Computed values

| Formula | Space group | Theory | Energy of formation [eV/atom] |
|---|---|---|---|
| CeAg3Br2Cl6 | C2/m | r²SCAN+rVV10 | -1.2 |
| CsNaRuBr6 | C2 | r²SCAN+rVV10 | -1.0 |
| LiRhTeO6 | P-31c | DFT-r2SCAN | -1.1 |
| Ca3Sn4Te8 | C2/m | r²SCAN+rVV10 | -0.9 |
| Cu4Au5Al | P4/mmm | DFT-r2SCAN | -0.1 |
| Mg2PuN3 | Pnma | DFT-r2SCAN | -1.1 |
| CH8N10 | P-1 | r²SCAN+rVV10 | 0.0 |
| RbLaMnWO6 | P21 | r²SCAN+U | -2.7 |
| Sc6AgGa2 | P42/mnm | DFT-r2SCAN | -0.3 |
| BaSr5Mg6 | Cmmm | DFT-r2SCAN | 0.0 |
| Sr4PI5 | C2/m | r²SCAN+rVV10 | -1.8 |
| Ag2CO2Br2 | C2/m | r²SCAN+rVV10 | -0.8 |